With r²SCAN, we obtain for Sn2GaCa2 (C2/m, No. 12) a bulk modulus K of 44 GPa. Calculations on Zn2Pt5Mg (I4/mmm, No. 139) with r²SCAN yield a mean Bader atomic volume of magnesium of 5.1 Å^3, a mean Bader atomic volume of platinum of 18.6 Å^3 and a mean Bader atomic volume of zinc of 9.8 Å^3.